Within r²SCAN+rVV10, the band of the C-C stretch of CH3 bonded to C (mixed with the N-C stretch of CH3 bonded to N; N-C stretch of CH2 bonded to C and N; the higher in wavenumber of 2 such; one mode per cell) at the reacting site after the step O-H* + (O)2Hf(NEtMe)2* → (O)3Hf(NEtMe)* + HNEtMe (earlier: Hf(NEtMe)4 binds at O-H and loses NEtMe as HNEtMe, then the grafted group loses NEtMe as HNEtMe to another O-H) on a-SiO$_2$ (4.1 OH/nm²) (lateral cell size 1.5 nm²) (remark: not checked against measurements; one small patch, and a learned potential made the glass; the product may have lower forms) is found to have an infrared intensity per cell for polarization perpendicular to the surface of 54 km/mol. Within HSE06-D3(BJ), the band of the antisymmetric deformation of CH3 bonded to Si (mixed with the antisymmetric deformation of CH3 bonded to N; 3 modes per cell) at the reacting site after the step SiMe3(NMe2) → SiMe3* + NMe2* on bare (100) surface of MgO (lateral cell size 1.4 nm²) (remark: not checked against measurements; the product may have lower forms) is found to have an infrared intensity per cell for polarization perpendicular to the surface of 3.1 km/mol. Within DFT (PBEsol), the band of the N-H stretch of hydrogen-bonded NH bonded to two Si (one mode per cell) at the reacting site after the step N-H* + HfI4 → N-HfI3* + HI on β-Si$_3$N$_4$(0001) functionalized with NH$_2$ at 6.0/nm² and NH at 6.0/nm² (lateral cell size 1.5 nm²) (remark: not checked against measurements; the product may have lower forms) is found to have an infrared intensity per cell for polarization perpendicular to the surface of 51 km/mol. The band of the antisymmetric deformation of CH3 bonded to Si (6 modes per cell) at the reacting site after the step O-H* + SiMe3(NMe2) → O-SiMe3* + HNMe2 on Si(111), with one OH on each top Si atom (1.2 nm² cell) was studied in rev-vdW-DF2 (remark: not checked against measurements; an idealized termination; the product may have lower forms), where its infrared intensity per cell for polarization perpendicular to the surface equals 9.7 km/mol. Within r²SCAN+rVV10, the band of the bend of SH bonded to Si and Zn (the lower in wavenumber of 2 such; one mode per cell) at the reacting site after the step S-H* + SiMe3(NMe2) → S-SiMe3* + HNMe2 on zinc-blende ZnS(110) slab bearing two intact H$_2$S, one SH and one H for every three surface Zn atoms (lateral cell size 1.2 nm²) (remark: not checked against measurements; the product may have lower forms) is found to have an infrared intensity per cell for polarization perpendicular to the surface of 0.3 km/mol. Within DFT (PBEsol), the band of the Si-O stretch of O bonded to Ga and Si (mixed with the Ga-O stretch of O bonded to Ga and Si; one mode per cell) at the reacting site after the step O-H* + SiH3(NiPr2) → O-SiH3* + HNiPr2 on a-InGaZnO$_4$ (6.9 OH/nm²) (lateral cell size 1.2 nm²) (remark: not checked against measurements; one small patch, and a learned potential made the glass; the product may have lower forms) is found to have an infrared intensity per cell for polarization perpendicular to the surface of 18 km/mol. Within r²SCAN+rVV10, the band of the symmetric Si-C stretch of CH3 bonded to Mo and Si (one mode per cell) at the reacting site after the step SiMe3(NMe2) → SiMe3* + NMe2* on bare Mo(110) surface (lateral cell size 1.1 nm²) (remark: not checked against measurements; the product may have lower forms) is found to have an infrared intensity per cell for polarization perpendicular to the surface of 3.0 km/mol. Within DFT (PBEsol), the band of the Hf-Cl stretch of Cl bonded to Hf (one mode per cell) at the reacting site after the step HfCl3* → HfCl2* + Cl* (earlier: HfCl4 dissociates at its bond to Cl) on clean ($\bar{1}$11) surface of HfO$_2$ in the monoclinic phase (lateral cell size 1.3 nm²) (remark: not checked against measurements; the product may have lower forms; less sure, as it couples to atoms that were held; rough, from few k-points) is found to have an in-plane infrared intensity I$_x$ + I$_y$ per cell of 57 km/mol.